AlN, (Mg_Al + Y_Al) complex, lowest formation energy configuration for each q | HSEsol (remark: not checked against measurements) | (+/0) CTL above the VBM 0.06 eV | rate of change with pressure of E_T − E_V for the (+1/0) level -3 meV/GPa | pressure dependence of the (+1/0) level depth below E_C, d(E_C − E_T)/dP 45 meV/GPa
4H-SiC, (Mg_Si + V_C) complex, lowest formation energy configuration for each q | r2SCAN (remark: its two charges lie on unlike sites or axes; not checked against measurements) | (+/0) CTL above the VBM 0.13 eV | rate of change with pressure of E_T − E_V for the (+1/0) level 1 meV/GPa | pressure dependence of the (+1/0) level depth below E_C, d(E_C − E_T)/dP 2 meV/GPa
orthorhombic Sb2S3, Bi_S, Wyckoff position 4c, coordinated by 3 Sb at an average distance of 2.75 Å | DD-RSH-CAM (remark: spin-orbit coupling matters here, and is left out; a lower state may be missing; this method missed its lab check) | (3+/+) CTL above the VBM 0.65 eV | (3+/+) CTL below the CBM 1.16 eV | (+/-) CTL above the VBM 1.10 eV | (+/-) CTL below the CBM 0.72 eV
cubic diamond (C), (Sn_C + V_C) complex, lowest formation energy configuration for each q | DD-r2SCAN | (-/2-) CTL above the VBM 3.23 eV | rate of change with pressure of E_T − E_V for the (-1/-2) level 4 meV/GPa | pressure dependence of the (-1/-2) level depth below E_C, d(E_C − E_T)/dP 2 meV/GPa
argutite (GeO2), Mn_Ge | r2SCAN with HSE06 band edges (remark: less sure for a partly filled d or f shell; the host's gap may be too narrow; this method missed its lab check) | (0/-) CTL above the VBM 3.20 eV | (0/-) CTL below the CBM 0.56 eV
orthorhombic YF3 (Pnma), Br on F's site, on the 4c site with 3 Y + 8 F neighbours at a mean 2.63 Å | HSE06 (remark: the carriers may be the host's own; a charge may not be stable; the host's gap may be too narrow) | (4+/2+) CTL above the VBM 1.51 eV | (4+/2+) CTL below the CBM 8.72 eV | (0/2-) CTL above the VBM 9.49 eV | (0/2-) CTL below the CBM 0.74 eV | (2-/3-) CTL above the VBM 9.49 eV | (2-/3-) CTL below the CBM 0.73 eV
antiferrodistortive SrTiO3, Co_Ti, total spin moment of 2 μB in the +1 charge state and 1 μB in the 0 charge state | r2SCAN (remark: the same atoms are lower as another defect; the spin is unsure; depends on the cell's size; the host itself traps this carrier about as well; may include a distortion of the host itself; this method missed its lab check) | (+/0) CTL above the VBM 0.25 eV | (+/0) CTL below the CBM 2.06 eV
MgZnSe2 (P-4m2), interstitial W, an ordered alloy | r2SCAN+rVV10 with HSE06 band edges (remark: a lower state may be missing; spin-orbit coupling matters here, and is left out; less sure for a partly filled d or f shell; an unsure finite-size correction; the host's gap may be too narrow) | (3+/2+) CTL above the VBM 0.95 eV | (3+/2+) CTL below the CBM 1.99 eV
B-Nb2O5 (C2/c), interstitial Fe | HSE06 (remark: a lower state may be missing; less sure for a partly filled d or f shell; an unsure finite-size correction; the carriers may be the host's own; a charge may not be stable; the host's gap is unsure; this method missed its lab check) | (6+/3+) CTL above the VBM 0.71 eV | (6+/3+) CTL below the CBM 3.37 eV
Si, (Se_Si + F_i) complex, lowest formation energy configuration for each q | r2SCAN | (+/0) CTL above the VBM 0.73 eV | rate of change with pressure of E_T − E_V for the (+1/0) level -13 meV/GPa | pressure dependence of the (+1/0) level depth below E_C, d(E_C − E_T)/dP -5 meV/GPa
MgZn7Se8 (F-43m), Pt on Mg's site, an ordered alloy | r2SCAN with HSE06 band edges (remark: spin-orbit coupling matters here, and is left out; less sure for a partly filled d or f shell; a charge may not be stable; the host's gap may be too narrow) | (2+/+) CTL above the VBM 0.08 eV | (2+/+) CTL below the CBM 2.42 eV | (-/2-) CTL above the VBM 2.31 eV | (-/2-) CTL below the CBM 0.19 eV
beta-Si3N4, (Hf_Si + Mg_Si) complex, lowest formation energy configuration for each q | HSE06 (remark: not checked against measurements) | (-/2-) CTL above the VBM 1.56 eV | rate of change with pressure of E_T − E_V for the (-1/-2) level 8 meV/GPa | pressure dependence of the (-1/-2) level depth below E_C, d(E_C − E_T)/dP 6 meV/GPa
cubic Y2O3 (Ia-3), Ca on Y's site next to N on O's site, in its lowest form at each charge | r2SCAN (remark: not checked against measurements) | (2+/+) CTL above the VBM 1.28 eV | rate of change with pressure of E_T − E_V for the (+2/+1) level -27 meV/GPa | pressure dependence of the (+2/+1) level depth below E_C, d(E_C − E_T)/dP 54 meV/GPa
GaN, (As_N + N_i) complex, total spin moment of 1 μB in the +2 charge state and 0 μB in the +1 charge state | r2SCAN (remark: it has rearranged away from the named sites; one charge is never the lowest (negative U); the pair isn't bound at some charges; this method missed its lab check) | (2+/+) CTL above the VBM 0.67 eV | (2+/+) CTL below the CBM 1.70 eV
monoclinic ZrO2 (P21/c), O_i, total spin moment of 1 μB in the -1 charge state and 0 μB in the -2 charge state | HSE06 (remark: one charge is never the lowest (negative U)) | (-/2-) CTL above the VBM 2.07 eV | (-/2-) CTL below the CBM 3.22 eV
polar orthorhombic HfO2 (Pca21), (N_O + Ta_Hf) complex, lowest formation energy configuration for each q | DD-r2SCAN (remark: not checked against measurements) | (0/-) CTL above the VBM 5.47 eV | rate of change with pressure of E_T − E_V for the (0/-1) level 21 meV/GPa | pressure dependence of the (0/-1) level depth below E_C, d(E_C − E_T)/dP -10 meV/GPa